When tin as an impurity at the Σ = 11 (332) symmetrical tilt boundary about [1-10] in b.c.c. molybdenum (1.07 solute atoms per nm²) is calculated with r²SCAN (remark: this method missed its lab check), the segregation energy from its most stable site in bulk Mo (negative if bound) (most stable site) is -0.74 eV.